a-InGaZnO4 at a low density of 5.24 g/cm³, Ga atom (bonded to 4 O; 3.77 Å from the defect) at an O vacancy (charge +2; the missing O was bonded to 1 Ga and 3 Zn; nearest metals Zn at 1.8 Å, Ga at 2.0 Å, Zn at 2.8 Å, Zn at 2.8 Å and In at 3.5 Å)
functional: LAK on r2SCAN geometries
remark: such values missed their lab check; a learned potential made the glass; includes a lasting rearrangement of the glass
quadrupole coupling C_Q of ⁷¹Ga: -17.5 MHz

a rearranged form of amorphous SiO2 with free OH, after adsorbing 2.8 HF per nm², 1.45 nm² cell
functional: r2SCAN+rVV10
remark: a rebuilt layer, which a real surface needn't reach; one patch of a glass that a learned potential made
mean Bader charge before the modification (lifted surface O bonded to 1 H of the added atoms): -1.68 e
mean Bader charge after the modification (lifted surface O bonded to 1 H of the added atoms): -1.44 e
mean length of the intact back bonds to Si before the modification (lifted surface O bonded to 1 H of the added atoms): 1.647 Å
mean length of the intact back bonds to Si after the modification (lifted surface O bonded to 1 H of the added atoms): 1.637 Å